| Formula | Space group | System | Functional | Remark | Result |
|---|---|---|---|---|---|
| Y8TcSi7O28 | Cm | - | revTPSS | the magnetic order is undecided | net magnetization 0.02 μB/atom |
| Sb3 Se4 | C2/m, #12 | - | r2SCAN+rVV10 | - | bulk modulus B 31 GPa |
| orthorhombic CaVO3 | Pnma | - | HSE06 hybrid DFT | - | highest magnetic moment on any atom 0.75 μ_B; magnetisation μ_0M 0.00 T; energy change from FM to the most stable non-FM ordering -6 meV per magnetic atom |
| MAX-phase Ta2GaC | - | (0001) surface plane | r2SCAN meta-GGA | on the Ta side of (0001), next to Ta | DFT-r2SCAN reaction barrier for NH3 dissociation from the adsorbed molecular precursor 0.78 eV; r2SCAN energy of NH3 fragments coadsorbed on neighboring sites -2.37 eV; E_TS for NH3 dissociation in r2SCAN -0.244 eV |
| NbMo2Re | F-43m | - | r2SCAN meta-GGA | - | surface energy γ of the lowest-energy face in its most stable termination 3.01 J m-2; work function ϕ of the energetically favoured termination of the easiest-to-form crystal face 4.59 eV |
| Co2 Dy2 Fe1 | Immm, #71 | - | r2SCAN meta-GGA | - | G-modulus 26 GPa; Young's modulus of elasticity 72 GPa |
| antiperovskite Ca3BiN | Pm-3m, #221 | - | RPBE | - | ΔE_H (RPBE) -0.56 eV |
| Cl2 K4 S1 | I4_1/amd, #141 | - | r2SCAN+rVV10 | - | density ρ 1.93 g/cm^3; ΔE vs. competing phases 43 meV/atom; cohesion energy 3.15 eV/atom |
| Al1 Fe4 Zr1 | F-43m, #216 | (311) surface plane | r2SCAN meta-GGA | - | surface formation energy 2.12 J m-2 |
| gamma-alane | - | - | r2SCAN meta-GGA | - | energy of the self-trapped hole level above the valence band maximum 1.09 eV; self-trapping energy of the hole polaron 0.285 eV |
| Ag1 Ba1 P1 | P6_3/mmc, #194 | palladium atom occupying a silver lattice site | the study of a defect (r2SCAN+rVV10, against HSE06's band edges) | - | defect formation energy at mid-gap under the most favorable growth conditions -0.02 eV |
| Heusler Co2FeGe | Fm-3m, #225 | (110) surface plane | RPBE | - | ΔE_O (RPBE) 0.03 eV; ΔE_C (RPBE) 1.77 eV; carbon adsorption energy minus oxygen adsorption energy calculated with the RPBE functional 1.73 eV |
| Ba1 Mg1 O7 Si2 Sr1 | P2_1, #4 | - | r2SCAN meta-GGA | - | enthalpy of formation -3.23 eV/atom |
| In3 La1 S6 | P2_1/m, #11 | - | an optimally tuned hybrid (PBE-based, with a spin-orbit correction) | - | theoretical direct–fundamental bandgap difference (optimally tuned hybrid functional) 0.05 eV |
| V4Cr5 | I4/mmm | - | GGA-PBEsol | - | enthalpy of formation -0.06 eV/atom |
| GeSiO4 | P3121 | interstitial Mg | r2SCAN, against HSE06's band edges | - | donor level below the CBM 2.70 eV; depth ΔE of the deepest defect level from the closer of E_c and E_v 2.70 eV |